DFT results

crystal; symmetry; system; observed; functional; remark; result
I4₁/a BaWO₄(001)/I4₁/amd BaCu₂O₂(001) interface; -; -; -; r²SCAN+rVV10 with HSE06 band edges; -; "valence-band offset (BaWO₄ minus BaCu₂O₂) -3.37 eV; conduction-band offset (BaWO₄ minus BaCu₂O₂) 0.257 eV"
Zr₂Al₄C₅; #166; -; -; r²SCAN; -; ΔEf -0.50 eV atom⁻¹
HfRu₂PdIn₂; #123; -; -; r²SCAN; -; bulk modulus 174 GPa
ordered Hg₀.₅Cd₀.₅S; #33; carriers: electrons; -; HSE06 with spin-orbit coupling where it matters, at 300 K; -; n-type DOS effective mass md* at the HSE06 level 0.12 m₀
P4/mbm Mo₃B₂(201)/F4̄3m BeS(110); -; -; -; r²SCAN+rVV10 with HSE06 band edges; this method failed a lab check: a barrier's change between two metals on one substrate; "φBn 1.78 eV; φBp 2.30 eV"
R3̄m Ba₃P₂O₈(0001) deposited on R3̄m Ba₃V₂O₈(0001); -; -; -; r²SCAN+rVV10; -; "ideal work of separation (W_sep) 1.29 J/m^2; closest atomic contact across the interface 2.81 Å; dipole-induced potential shift at the interface 0.00414 eV"
TiSi/Si(100) interface; -; -; -; r²SCAN with HSE06 band edges; -; "φBn 0.469 eV; φBp 0.650 eV"
W₃Mn₂Al; #164; -; -; r²SCAN; -; ΔEf 0.01 eV atom⁻¹
P6₃mc GaN(112̄0) deposited on P4₂/nmc HfO₂(100); -; -; -; r²SCAN+rVV10; -; "ideal work of separation (W_sep) 1.38 J/m^2; closest atomic contact across the interface 1.90 Å; dipole-induced potential shift at the interface 1.25 eV"
Al₂O₃(0001) (corundum structure)/W(110) interface; -; -; W on Al2O3: Schottky barrier for electrons = 3.9 eV (film, STM hot-electron injection); r²SCAN+rVV10 with HSE06 band edges; -; φBn 4.87 eV
Pnma Cr₃C(011) deposited on F4̄3m ZnS(110); -; -; -; r²SCAN+rVV10; -; "closest atomic contact across the interface 2.25 Å; dipole-induced potential shift at the interface 0.297 eV"
C-terminated MoC(0001) (tungsten carbide type)/Zn(0001) interface; -; -; -; r²SCAN+rVV10; -; "separation work 3.28 J/m^2; work of adhesion Wad (at most 2γ_metal) 1.15 J/m^2; contact angle (CA) 0 degrees; interfacial separation 1.77 Å"
Pm3̄m LaZn(110) deposited on F4̄3m BAs(110); -; -; -; r²SCAN+rVV10; this method failed a lab check: work of separation; ideal work of separation (W_sep) 2.05 J/m^2
Fm-3m Pt(100) on P4/nmm LaSF(001); -; -; -; r²SCAN+rVV10; -; "closest atomic contact across the interface 2.39 Å; dipole-induced potential shift at the interface 1.09 eV"
Ca₂PbO₄(011) slab; #55; -; -; G0W0 from r²SCAN, with the vacuum from r²SCAN; -; "E_vac − E_VBM at the G0W0 level 5.86 eV; EA (G0W0) 2.74 eV"
AlSr on amorphous HfO2; -; -; -; r²SCAN; "a learned potential made the glass; this method failed a lab check: effective work function on HfO₂"; effective work function of the metal on the dielectric 3.30 eV
Fm3̄m LiBr(100) deposited on R3̄m RbLaO₂(101̄4); -; -; -; r²SCAN+rVV10; -; "ideal work of separation (W_sep) 0.673 J/m^2; closest atomic contact across the interface 1.89 Å; dipole-induced potential shift at the interface 2.45 eV"
InAlN2; Pna21; -; -; an estimate of the branch point (r²SCAN); -; charge neutrality level above the VBM 2.09 eV
P3̄m1 MgO₂H₂(0001) deposited on F4̄3m CdS(111)A; -; -; -; r²SCAN+rVV10; -; "ideal work of separation (W_sep) 0.425 J/m^2; closest atomic contact across the interface 2.25 Å; dipole-induced potential shift at the interface -1.84 eV"
Sc(0001) on CaF2(110) (fluorite structure); -; -; -; r²SCAN+rVV10; this method failed a lab check: a work of adhesion's change between two substrates; "separation work 0.970 J/m^2; work of adhesion Wad (at most 2γ_metal) 0.970 J/m^2; contact angle (CA) 111 degrees"
Fm-3m Ca(100) on Pm-3n Nb3Au(100); -; -; -; r²SCAN+rVV10; -; "ideal work of separation (W_sep) 2.28 J/m^2; closest atomic contact across the interface 2.94 Å; contact potential across the interface -1.71 eV"
F4̄3m ZnSe(110) deposited on I4̄2d CuInSe₂(110); -; -; -; r²SCAN+rVV10; -; "ideal work of separation (W_sep) 1.05 J/m^2; closest atomic contact across the interface 2.40 Å; dipole-induced potential shift at the interface -0.0260 eV"
Zr9Te8; Imm2; -; -; r²SCAN; -; bulk modulus 98 GPa
Sr0.5Pb0.5Hf0.5Ti0.5O3/KTa0.5Sb0.5O3 on Sr0.5Pb0.5Hf0.5Ti0.5O3(001); -; -; -; a dielectric-dependent hybrid+SOC; -; "valence-band offset (Sr₀.₅Pb₀.₅Hf₀.₅Ti₀.₅O₃ minus KTa₀.₅Sb₀.₅O₃) 1.33 eV; calculated band gap of Sr₀.₅Pb₀.₅Hf₀.₅Ti₀.₅O₃ 3.41 eV; calculated band gap of KTa₀.₅Sb₀.₅O₃ 4.82 eV"
TaYO₄/GaN heterojunction; -; -; -; r²SCAN; a learned potential made the glass; "mass density of the insulator 6.55 g cm⁻³; relative permittivity of the insulating film at optical frequencies 3.91"
Ir/GaSb(110) interface; -; -; -; r²SCAN; -; interface energy 0.797 J/m^2
α-FeSi₂/AlP(001) interface; -; -; -; r²SCAN; -; interface energy 1.40 J/m^2
I4/mmm Bi₂O₂Se(101)/Pnma YCuS₂(100) interface; -; -; -; r²SCAN+rVV10 with HSE06 band edges; -; "valence-band offset (Bi₂O₂Se minus YCuS₂) -0.550 eV; conduction-band offset (Bi₂O₂Se minus YCuS₂) -2.25 eV"
SbW on amorphous HfO2; -; -; -; r²SCAN; a learned potential made the glass; "Φm of the separated electrode 4.39 eV; work of adhesion Wad for rigid separation 0.308 J/m^2"
Pna2₁ MgSiN₂(010)/I4̄2d CuInSe₂(101) interface; -; -; -; r²SCAN+rVV10 with HSE06 band edges; -; "valence-band offset (MgSiN₂ minus CuInSe₂) -1.41 eV; conduction-band offset (MgSiN₂ minus CuInSe₂) 3.44 eV"
Fm-3m NaCl(100) on P63/mmc MoSe2(0001); -; -; -; r²SCAN+rVV10; -; "ideal work of separation (W_sep) 0.239 J/m^2; closest atomic contact across the interface 3.62 Å; dipole-induced potential shift at the interface -0.0780 eV"
P6₃/mmc Ti₂AlN(101̄0) deposited on F4̄3m BAs(110); -; -; -; r²SCAN+rVV10; this method failed a lab check: work of separation; ideal work of separation (W_sep) 1.51 J/m^2